Simulation summary

Formula	Space group	Method	Remark	Result
SnSc2Se	R-3m	r²SCAN-L	doubtful: it relaxed to a cell whose proportions differ from the given one's by over 8%	enthalpy of formation -1.14 eV per atom
SnCdCs2Br6	Fm-3m	BEEF-vdW	-	bulk modulus B 21 GPa